{"compound": "otherwise bare GaP(110) surface", "system": "reaction Al(CH3)2* → AlCH3* + CH3* (decomposition of an adsorbed fragment; the group's CH3 moves to a surface Ga atom that is bonded to its site, and its Al atom bonds to a surface P atom that is two bonds from its site) at two bonded surface atoms (Ga-CH3 and P-Al(CH3)2), 1.25 nm² cell", "method": "r2SCAN+rVV10", "remark": "the surface rearranged as it relaxed", "saddle-point distance R(C···Ga) of the bond formed in the reaction [angstrom]": 2.02, "saddle-point distance R(Al···P) of the bond formed in the reaction [angstrom]": 2.38, "TS bond length of the scissile Al-C bond [angstrom]": 2.71}